Simulation summary

trigonal Ti$_3$SSe$_3$Te$_2$ (P3m1) / DFT (r2SCAN) (remark: doubtful: it includes the strain energy of another functional's geometry) / formation energy -1.2 eV per atom
rhombohedral BaSrPtSi (R3m) / SCAN / formation energy -0.8 eV per atom
rhombohedral Cd$_2$HgBe$_2$Te$_5$ (R3m) / SevenNet-0+D3(BJ) (machine-learned potential) / formation energy -0.2 eV per atom
monoclinic KMgAuSe$_2$ (P2/c) / PET-OMat-S+D3(BJ) (machine-learned potential) / formation energy -0.9 eV per atom
triclinic copper(II) metavanadate (P-1) / DFT (r2SCAN) / formation energy -2.1 eV per atom
monoclinic Mg$_3$Zn$_3$Te$_5$Se (Cm) / r2SCAN+rVV10 / formation energy -0.7 eV per atom
Ag2ZnSnTe4 (I-4) / DFT-PBEsol / formation energy -0.2 eV per atom
rhombohedral Hg$_2$Cd$_3$S$_4$Se (R3m) / DFT (r2SCAN) / formation energy -0.6 eV per atom
rhombohedral In$_8$PAs$_3$Sb$_4$ (R3m) / DFT (LDA) (remark: doubtful: it includes the strain energy of another functional's geometry) / formation energy -0.1 eV per atom
tetragonal BaFe$_2$SbAs (I4mm) / PET-OMat-S (machine-learned potential) / formation energy -0.4 eV per atom
orthorhombic BeZn$_2$S$_2$Te (Imm2) / PET-MAD-S 1.6 (machine-learned potential) / formation energy -0.8 eV per atom
tetragonal ordered Ag$_2$S$_{0.5}$Se$_{0.5}$ (P4mm) / DFT-PBEsol / formation energy 0.0 eV per atom
RuCuZn (P4/nmm) / DFT-PBEsol / formation energy -0.1 eV per atom
orthorhombic La$_4$Pt$_2$Cu$_3$Ag$_3$ (Fmm2) / BEEF-vdW (remark: doubtful: it relaxed to a cell whose proportions differ from the given one's by over 8%) / formation energy -0.5 eV per atom
tetragonal Ca$_2$PdSn (P4/mmm) / DFT (r2SCAN) / formation energy -0.7 eV per atom
trigonal GaSbTeO$_6$ (P312) / hybrid DFT (HSE06) / formation energy -1.0 eV per atom
tetragonal CoRuAg (I4mm) / DFT (r2SCAN) / formation energy 0.4 eV per atom
rhombohedral Ga$_4$NP$_2$Sb (R3m) / DFT-PBEsol / formation energy -0.1 eV per atom
cubic MgAl$_3$O (Pm-3m) / hybrid DFT (HSE06) / formation energy -0.2 eV per atom
tetragonal CuAgZnGeS$_4$ (I-4) / DFT (r2SCAN) / formation energy -0.5 eV per atom
tetragonal TaZnAl$_2$ (P4/mmm) / PET-OMAD-S (machine-learned potential) / formation energy -0.2 eV per atom
Mg6TeS5 (Cm) / HSE06+D3(BJ) / formation energy -1.4 eV per atom
CdZn3O4 (P-4m2) / r2SCAN+D4 / formation energy -1.5 eV per atom
Sn2GeSi7 (R3m) / SOGGA (remark: doubtful: it includes the strain energy of another functional's geometry) / formation energy 0.1 eV per atom
tetragonal KGaGeS$_4$ (I-4) / hybrid DFT (HSE06) / formation energy -0.8 eV per atom
orthorhombic Al$_3$B$_2$As$_5$ (Imm2) / BEEF-vdW / formation energy -0.1 eV per atom
YSc3C2Se2 (P3m1) / DFT-PBEsol / formation energy -1.2 eV per atom
tetragonal MgGa$_2$SiSb$_4$ (I-42m) / AM05 / formation energy -0.1 eV per atom
D022-Mn$_3$Ga (I4/mmm) / RPA@PBEsol (remark: doubtful: it includes the strain energy of another functional's geometry) / formation energy -0.2 eV per atom
tetragonal Co$_2$NiCdN (P4/mmm) / DFT-PBEsol / formation energy -0.1 eV per atom
tetragonal SrRhZn (P4/nmm) / r2SCAN+rVV10 / formation energy -0.3 eV per atom
Fe8Co2InSn (I4/mmm) / TM (remark: doubtful: it includes the strain energy of another functional's geometry) / formation energy 0.1 eV per atom